Simulation summary

Q: What does DFT-HSE06 give for RbMoTeO6 [P312, no. 149] (-1% uniaxial deformation along [0001])?
A: The calculated band gap is 0.0 eV.

Task: estimate the DFT-r2SCAN result for SrBe2PAs [I4mm] (remark: without LO-TO splitting).
Answer: highest Γ-point phonon frequency 557 cm^-1

Q: What does SCAN+rVV10 give for wurtzite MnO (remark: not the ground state)?
A: The magnetic moment is 2.5 μB per atom.

Task: estimate the LDA (VWN) result for HfPd2Ag [P4/mmm, no. 123].
Answer: electronic density of states near the Fermi level (within about 0.2 eV) 0.723 states/eV per atom and mean Fermi speed 4.042 10⁵ m/s

Task: estimate the r²SCAN+rVV10 result for ZrCo2Ge [Immm, no. 71].
Answer: magnetic moment 0.5 μB per atom

Q: What does DFT-r2SCAN give for MoTa2VC3 [R3m, no. 160]?
A: The heat of formation is -0.5 eV/atom.

Q: What does PET-OMat-S (machine-learned potential) give for YIrRh2C [P4/mmm, no. 123]?
A: The lowest zone-center optical phonon frequency (negative if imaginary) is 102.8 cm^-1.

Q: What does DFT (LDA) give for FeCo2Sb [I4/mmm, no. 139] (-1.5% biaxial strain parallel to (001))?
A: The electronic density of states near the Fermi level (within about 0.2 eV) is 1.211 states/eV per atom, the mean Fermi speed is 2.056 10⁵ m/s, the spin polarization near the Fermi level is -46.78 % and the maximum site-projected spin moment is 2.368 Bohr magnetons.